Simulation summary

In on the Si site near the a-SiO2/a-InGaZnO4 heterointerface (interface model 2), within a-SiO2, 3.0 Å beyond interface 1, first shell of 4 O by HISS (remark: one site in one model; a metastable level in HSE06; the same calculation in HSE06 missed its lab check) → defect level (0/-1) above EV of a-InGaZnO4 1.28 eV